- Cu₂O(100) surface bearing 5.6 bridging OH groups per nm², representing the native oxide of copper, reaction C5H7O2* + H2O → Hacac + OH* at a full inhibitor layer of acetylacetone (enol) (bound by Hacac + OH* → C5H7O2* + H2O; 2.8 per nm²), 1.43 nm² cell: optB88-vdW//r2SCAN+rVV10 (remark: r2SCAN+rVV10 missed its lab check on layers' densities and losses) reaction energy (from the separated reactants to the adsorbed products) -0.41 eV, reaction energy (from the separated reactants to the separated products) 0.47 eV, desorption energy of the gaseous product 0.88 eV
- loss of the N(CH₃)₂ ligand from Al(N(CH₃)₂)(C₂H₅)₂* to form Al(C₂H₅)₂* and N(CH₃)₂* on the Al-terminated (110) surface of Al₃Ta: rev-vdW-DF2 (remark: this method puts whole depositions too far uphill) reaction energy (each species adsorbed separately) 0.36 eV
- dissociation of Ti(cyclo[CCHCHCHCHCH])(C₆H₆)* into Ti(C₆H₆)* and cyclo[CCHCHCHCHCH]* on N/Ti-terminated TiN(100): RPBE//rev-vdW-DF2 (remark: this method puts whole depositions too far uphill) reaction energy (each species adsorbed separately) 0.44 eV
- CHCHCCCHC* → CHCHC* + CCHC* on Ir(211): r2SCAN+rVV10//rev-vdW-DF2 (remark: not checked against measurements) reaction energy (each species adsorbed separately) -0.62 eV
- conversion of the ring species cyclo[CH(O)CHCHCHCHCH]* to cyclo[CCHCHCH(O)CHCH]* with release of H* onto Mo(110): r2SCAN+rVV10//rev-vdW-DF2 (remark: not checked against measurements) reaction energy (each species adsorbed separately) 0.04 eV
- scission of chemisorbed SiH₃SiH₂ into adsorbed SiH₃ and adsorbed SiH₂ on CsCl-type RuSi(110) with Ru/Si termination: r2SCAN+rVV10//rev-vdW-DF2 (remark: not checked against measurements; a bond is so stretched that an adsorbate may be little more than its pieces) reaction energy (each species adsorbed separately) 0.28 eV
- amorphous HfO2 with 6.7 OH per nm², reaction [C4H9O3P]H* + Hf(NEtMe)4 → [C4H9O3P]Hf(NEtMe)3* + HNEtMe (Hf(NEtMe)4 = tetrakis(ethylmethylamido)hafnium) at a full inhibitor layer of butylphosphonic acid (bound by BuPO3H2 + OH* → PC4H10O3* + H2O; 3.3 per nm²), less one molecule per cell,, 1.19 nm² cell: optB88-vdW//r2SCAN+rVV10 (remark: not checked against measurements; one patch of a glass that a learned potential made; other bonds change too; the separated products may be too high) reaction energy (from the separated reactants to the separated products) -1.42 eV
- amorphous TiO₂ with 4.1 OH/nm², reaction BuSH → SBu* + H* (by S-H scission; BuSH = butanethiol), 1.46 nm² cell: rev-vdW-DF2//r2SCAN+rVV10 (remark: not checked against measurements; one patch of a glass that a learned potential made; the product is barely a minimum) reaction energy (from the separated reactants to the adsorbed products) -0.65 eV
- the reaction cyclo[C(C(CH2)(CH3))CHCHC(CH3)CHCH]* + O* → cyclo[C(C(CH2)2)CHCHC(CH3)CHCH]* + OH* on Ru(10-15): optB88-vdW//rev-vdW-DF2 (remark: not checked against measurements) reaction energy (each species adsorbed separately) 0.18 eV
- hydroxylated monoclinic ZrO2(-111), with 4.5 bridging OH per nm², reaction O-H* + MoCl5 → O-MoCl4* + HCl at a full inhibitor layer of acetylacetone (enol) (bound by Hacac + OH* → C5H7O2* + H2O; 3.0 per nm²), 1.33 nm² cell: HSE06-D3(BJ)//r2SCAN+rVV10 (remark: not checked against measurements) reaction energy (from the separated reactants to the separated products) -0.18 eV
- clean (001) surface of silicon with 2×1 periodicity, reaction SnCl2(g) → SnCl2* (addition to dangling bonds; the Sn atom bridges the two sites) at the two atoms of one dimer (bare Ge and bare Ge), 2.36 nm² cell: rev-vdW-DF2//r2SCAN+rVV10 (remark: not checked against measurements) reaction energy (from the separated reactants to the product) -0.79 eV
- 2×1-reconstructed Si(001), otherwise H-terminated, reaction SnCl4(g) → SnCl3* + Cl* (dissociative adsorption) at the two atoms of one dimer (bare Si and bare Si), 2.36 nm² cell: rev-vdW-DF2//r2SCAN+rVV10 (remark: not checked against measurements) reaction energy (from the separated reactants to the product) -3.20 eV
- H-precovered 4H-SiC(0001) surface with bilayer steps, bare only where the reaction needs open sites, reaction Br* + H* → HBr(g) (recombinative desorption) at an atom of a step's edge and a top atom bonded to it (C-Br and Si-H), 2.62 nm² cell: HSE06-D3(BJ)//r2SCAN+rVV10 (remark: not checked against measurements) reaction energy (to the separated products) 2.09 eV
- bare (110) face of tungsten, reaction AlMe2(OiPr) → AlC4H10O* + CH3* (AlMe2(OiPr) = isopropoxodimethylaluminium), 1.13 nm² cell: rev-vdW-DF2//r2SCAN+rVV10 (remark: not checked against measurements) reaction energy (from the separated reactants to the adsorbed products, with the surface annealed) -2.96 eV
- IrCl* → Ir* + Cl* on the Si-terminated IrSi(011) surface (b < a < c setting): rev-vdW-DF2 (remark: this method puts whole depositions too far uphill) reaction energy (each species adsorbed separately) 0.05 eV
- α-cristobalite SiO₂(101) with 4.9 single Si-OH groups per nm², reaction O-H* + B2H6 → O-B2H5* + H2 (first ligand exchange), 1.63 nm² cell: RPBE//r2SCAN+rVV10 (remark: not checked against measurements; other bonds change too) reaction energy (from the separated reactants to the separated products) 0.49 eV, reaction energy (from the separated reactants to the adsorbed products, before desorption) 0.43 eV, desorption energy of the gaseous product 0.06 eV